Calculated properties

HSE06 on r2SCAN geometries gives an In atom (bonded to 5 O; 3.41 Å from the defect) at an O vacancy holding one H (charge -1; as H on metal; the missing O was bonded to 2 In and 1 Ga; nearest metals Ga at 1.9 Å, In at 2.3 Å, In at 2.5 Å, In at 3.6 Å and Ga at 3.7 Å) in amorphous In-Ga oxide (In:Ga = 1:1) (remark: such values missed their lab check, which had only other elements; a learned potential made the glass; it may ionize in a larger cell; metals trap two of the electrons, and in HSE06 such forms are almost never as stable as charge +1; the sign means little, as η is near 1) a quadrupole coupling C_Q of ¹¹⁵In of -107 MHz.
r2SCAN+rVV10 predicts that the reaction Si-C + CH3OH → Si-OCH3 + H-C of one molecule with one Si-C bond in a-SiOCN (11 at.% H, Si$_{40}$O$_{40}$N$_{18}$C$_{10}$H$_{14}$ supercell) (at one 1.91 Å bond picked for a low transition state, with the attacked Si bonded to 1 O and 3 C, and the leaving C to 4 Si at angles of 106°, 107° and 122° to the bond, with the molecule beside it, before it reacts) (remark: the glass is a bond-switching model) has a distance from the attacked Si to the leaving C of 1.91 Å, a distance from the attacked Si to the molecule's O of 4.30 Å, a distance from the molecule's O to the transferred H of 0.97 Å and a distance from the leaving C to the transferred H of 4.75 Å.
HSE06 on r2SCAN geometries predicts that an O atom (bonded to 3 In and 1 Ga; 3.93 Å from the defect) at an O vacancy holding two H (charge 0; as two H on metals; the missing O was bonded to 3 In and 1 Ga; nearest metals In at 2.1 Å, Ga at 2.2 Å, In at 2.3 Å, In at 2.4 Å and In at 3.3 Å) in amorphous In-Ga oxide (In:Ga = 3:1) (remark: such values missed their lab check; a learned potential made the glass) has a quadrupole coupling C_Q of ¹⁷O of -3.51 MHz.
r2SCAN predicts that Zr migration by the vacancy mechanism in Nb4N3 (I4/mmm) (on Nb's site, paired with a vacancy of Nb) (remark: not checked against measurements) has a solute-vacancy binding energy (positive if they attract) of 0.05 eV.